formula, space group, case, method, result
Ge (germanium), "Fd3̄m, no. 227", coherent twin interface on the (111) plane, r2SCAN meta-GGA, expansion normal to the fault plane 0.01 Å
GaAs (gallium arsenide), "F4̄3m, no. 216", "(111) ISF, 2% biaxial tensile strain in the plane", r2SCAN meta-GGA, "expansion normal to the fault plane 0.044 Å; −eΔφ across the fault, going toward the cation face (φ = electrostatic potential) 0.010 eV"
CdS (cadmium sulfide), "P6₃mc, no. 186", "IDB* inversion domain boundary on (101̄0), with lateral offset from the ideal structure, compressive in-plane strain of 2% along both axes", r2SCAN meta-GGA, expansion normal to the fault plane 0.099 Å
BN (boron nitride), "P6₃mc, no. 186", "inversion domain boundary described by Holt's model, with (101̄0) boundary plane,", r2SCAN meta-GGA, expansion normal to the fault plane 0.072 Å